First-principles data

## In₂O₃ (amorphous), O atom (bonded to 3 In; 3.79 Å from the defect) at an O vacancy holding one H (charge -1; as H on metal; the missing O was bonded to 3 In; nearest metals In at 1.7 Å, In at 1.9 Å, In at 2.2 Å, In at 3.3 Å and In at 3.7 Å)
DFT (r2SCAN) results
remark: such values missed their lab check; a learned potential made the glass; the structure isn't a minimum in HSE06; it may ionize in a larger cell; metals trap two of the electrons, and in HSE06 such forms are almost never as stable as charge +1
¹⁷O C_Q: 5.23 MHz
electric-field-gradient (EFG) asymmetry η: 0.35

## β-Si3N4(10-10) with 4.5 NH2 and 4.5 NH per nm², etch step (*N)2SiF2 + H2O(g) → (*N)SiF2(OH) + *NH (H2O breaking the Si-N back bond; once the site has reacted with 1 HF), 1.32 nm² cell
r²SCAN+rVV10 results
remark: charges from the smooth valence density
Bader charge of the reacting N atom at the transition state: -2.17 e
Bader charge of the reacting Si atom at the transition state: 3.16 e
Bader charge of the reacting O atom at the transition state: -1.39 e
Bader charge of the reacting H atom at the transition state: 0.56 e

## amorphous Ga-Zn oxide (Ga:Zn = 1:2), Zn atom (bonded to 4 O; 4.00 Å from the defect) at an O vacancy (charge 0; the missing O was bonded to 1 Ga and 2 Zn; nearest metals Zn at 1.3 Å, Ga at 1.6 Å, Zn at 1.7 Å, Zn at 3.4 Å and Ga at 3.5 Å)
DFT (r2SCAN) results
remark: such values missed their lab check; a learned potential made the glass
⁶⁷Zn C_Q: -22.9 MHz
electric-field-gradient (EFG) asymmetry η: 0.74

## a-InGaO (In:Ga = 2:1), Ga atom (neighbours O at 1.87, 1.91, 1.92, 1.92 and 2.17 Å; nearest metal Ga at 2.94 Å; 3.84 Å from the defect) at interstitial H (charge +1; as a hydroxyl; nearest metals In at 2.3 Å, In at 2.6 Å, In at 2.7 Å, In at 2.7 Å and Ga at 3.0 Å)
HSE06 on r²SCAN geometries results
remark: such values missed their lab check; a learned potential made the glass
quadrupole interaction constant C_Q of the ⁷¹Ga nucleus: 22.3 MHz
electric-field-gradient (EFG) asymmetry η: 0.45

## amorphous In-Ga-Zn oxide (In:Ga:Zn = 1:4:1), O atom (bonded to 3 Ga; 2.64 Å from the defect) at interstitial H (charge -1; as H on metal; nearest metals Ga at 1.8 Å, In at 1.9 Å, Ga at 2.2 Å, Ga at 3.2 Å and Ga at 3.3 Å)
LAK on r²SCAN geometries results
remark: such values missed their lab check; a learned potential made the glass; usually not the lowest form at this charge; includes a lasting rearrangement of the glass
¹⁷O C_Q: 5.67 MHz

## α-Al₂O₃, complex formed by C incorporated on the O sublattice and a Cu interstitial defect, charge +1, spin 1, about C1 symmetry, nucleus: Cu with 1 C at 1.89 Å, 5 O at 1.98 to 2.11 Å and 2 Al at 2.21 to 2.27 Å, part of the defect, 1.89 Å from the atom with the most spin
PBEsol on HSE06 geometries results
atomic spin population (Voronoi partitioning): 0.474 electrons

## ordered Hf₀.₅Zr₀.₅O₂ [Pc], Cr incorporated on the Hf sublattice, polar orthorhombic phase, Hf and Zr in alternate (001) planes, charge -2, spin 2, about C1 symmetry, nucleus: Cr with 5 O at 2.05 to 2.28 Å, part of the defect and with the most spin
PBEsol on HSE06 geometries results
atomic spin population (Voronoi partitioning): 3.603 electrons

## Al₃Ru₂ [I4/mmm], vacancy-assisted Ta migration, substitutional on the Al site, paired with V_Al
DFT (r2SCAN) results
QTAIM charge of Ta in the ground-state configuration: 1.35 e
Ta magnetic moment in the lowest-energy configuration: 0 Bohr magnetons
defect-induced volume change upon relaxation, lowest-energy state: -1.5 Å³
minimum Ta-Ru distance in the ground state: 2.61 angstrom
minimum Ta-Al distance in the ground state: 2.91 angstrom